Computed values

formula  system  method  remark  0 K thermochemical threshold energy [eV]
the gas-phase dissociative electron attachment e⁻ + AlMe2(GeH3) → AlMe2 + GeH3⁻  -  ωB97M-V//ωB97X-D3(BJ)  not checked against measurements  1.39
the gas-phase ion-pair formation e⁻ + SnF2I → SnF2⁺ + I⁻ + e⁻  -  ωB97M-V//ωB97X-D3(BJ)  not checked against measurements  8.57
the gas-phase dissociative electron attachment e⁻ + TeCl(SH) → Te(SH) + Cl⁻  -  ωB97M-V//ωB97X-D3(BJ)  not checked against measurements  -1.01
gas-phase dissociative ionization e⁻ + nacnac → CH3NC(CH3)CHC(CH3)N⁺ (rearranged) + CH3 + 2 e⁻  parent molecule: the neutral radical of the N,N'-dimethyl-2,4-pentanediiminato ligand  r²SCAN-D4//ωB97X-D3(BJ)  not checked against measurements  8.30
formation of the AsBr⁺/F⁻ ion pair in electron collisions with free AsFBr molecules  -  B2GP-PLYP-D3(BJ)//ωB97X-D3(BJ)  not checked against measurements  9.62
gas-phase ion-pair formation e⁻ + CoCp(CO)(PH3) → CoCp(CO)⁻ + PH3⁺ + e⁻  -  r²SCAN-D4//ωB97X-D3(BJ)  not checked against measurements; the double hybrid and the other functionals disagree  9.90
formation of the CFCl⁺/Cl⁻ ion pair in electron collisions with free CFCl₂ molecules  -  CCSD(T)//ωB97X-D3(BJ)  not checked against measurements  9.07
gas-phase ion-pair formation e⁻ + WO2Me → WO2⁻ + CH3⁺ + e⁻  -  CCSD(T)//ωB97X-D3(BJ)  not checked against measurements; some of this molecule's thresholds have a large triples correction; spin-contaminated  11.01
electron-induced dipolar dissociation of gaseous NbF₄(NCO) into NbF₄⁺ and NCO⁻  -  PBE0-D3(BJ)//ωB97X-D3(BJ)  not checked against measurements  8.60
ionizing collision of an electron with a free C₂F₃Br molecule producing C₂F₃ + Br⁺ + 2e  parent molecule: bromotrifluoroethylene  CCSD(T)//ωB97X-D3(BJ)  -  15.14
the gas-phase dissociative electron attachment e⁻ + SnH2(NMe2)2 → SnH2(NMe2)⁻ + NMe2  -  ωB97M-V//ωB97X-D3(BJ)  not checked against measurements  0.57
gas-phase dissociative electron attachment e⁻ + RuMe(CO) → Ru(CO) + CH3⁻  -  PBE0-D3(BJ)//ωB97X-D3(BJ)  not checked against measurements  2.35
gas-phase dissociative electron attachment e⁻ + AlMe(SH) → Al(SH)⁻ + CH3  -  PBE0-D3(BJ)//ωB97X-D3(BJ)  not checked against measurements  1.38
the gas-phase dissociative ionization e⁻ + TiO(OH)2 → TiO(OH)⁺ + OH + 2 e⁻  -  r²SCAN-D4//ωB97X-D3(BJ)  not checked against measurements  12.29
the gas-phase dissociative electron attachment e⁻ + MoO2(NH2)2 → MoO2(NH2) + NH2⁻  -  r²SCAN-D4//ωB97X-D3(BJ)  not checked against measurements  3.22
ionizing collision of an electron with a free WOI₂ molecule producing WOI + I⁺ + 2e  -  ωB97M-V//ωB97X-D3(BJ)  not checked against measurements; includes a large, rough spin-orbit shift  13.60